Simulation summary

PBEsol on HSE06 geometries gives the Ta interstitial in 4H-SiC in #186 (4H polytype, charge 0, spin 1/2, about C3v symmetry, nucleus: C with 4 Si at 1.79 to 2.00 Å and 1 Ta at 2.20 Å, 2.2 Å from the atom with the most spin, mean of 3 alike) a carbon-13 contact hyperfine coupling of 4.03 MHz, a dipolar part of the ¹³C hyperfine interaction, (A∥ − A_iso)/2 of 4.28 MHz and a N↑ − N↓ in the atom's Voronoi cell of 0.065 electrons. rev-vdW-DF2 gives orthorhombic Ni3B in #62 (remark: not checked against measurements) an enthalpy of formation at 298 K (harmonic approximation) of -0.268 eV atom⁻¹.